Computed values

Q: What does r2SCAN give for the 121Sb Mössbauer parameters of Sr2Ir3CuSb4 (P-4m2, #115)?
A: The mean isomer shift δ with respect to InSb is 1.85 mm/s.

Task: estimate the r2SCAN+rVV10 result for the 121Sb Mössbauer spectrum of NiPdSb6 (C2/m).
Answer: mean isomer shift δ with respect to InSb -1.56 mm/s

Q: What does r2SCAN give for the 121Sb Mössbauer parameters of Ca8Sb4H2O (I4/mmm, #139)?
A: The mean isomer shift δ with respect to InSb is 1.73 mm/s.

Q: What does r2SCAN+rVV10 give for the 121Sb Mössbauer parameters of La2YScSb4 (P2/m, #10)?
A: The mean isomer shift δ with respect to InSb is 1.16 mm/s.

Task: estimate the r2SCAN+rVV10 result for the 121Sb Mössbauer parameters of Ba3Cu2Zn2Sb4 (P-3m1, #164).
Answer: mean isomer shift δ with respect to InSb 1.38 mm/s

Q: What does r2SCAN+rVV10 give for the 121Sb Mössbauer parameters of La8Ge3Sb3 (C2, #5)?
A: The mean isomer shift δ with respect to InSb is 1.22 mm/s.

Task: estimate the r2SCAN result for the 121Sb Mössbauer parameters of Y3SbO7 (P-1, #2).
Answer: mean isomer shift δ with respect to InSb 8.10 mm/s

Q: What does r2SCAN+rVV10 give for the 121Sb Mössbauer parameters of Sr2PaScSb4 (P2/m, #10)?
A: The mean isomer shift δ with respect to InSb is 1.04 mm/s.

Task: estimate the r2SCAN result for the 121Sb Mössbauer parameters of ZrTaGe2Sb2 (P4mm, #99).
Answer: mean isomer shift δ with respect to InSb 0.64 mm/s

Q: What does r2SCAN+rVV10 give for the 121Sb Mössbauer spectrum of Y5Sb4Te (Immm)?
A: The mean isomer shift δ with respect to InSb is 1.58 mm/s.

Task: estimate the r2SCAN+rVV10 result for the 121Sb Mössbauer spectrum of Hf2Sb3Te (Cm).
Answer: mean isomer shift δ with respect to InSb -0.28 mm/s

Task: estimate the r2SCAN result for the 121Sb Mössbauer parameters of Ir3Ge7-type molybdenum antimonide.
Answer: mean isomer shift δ with respect to InSb -0.30 mm/s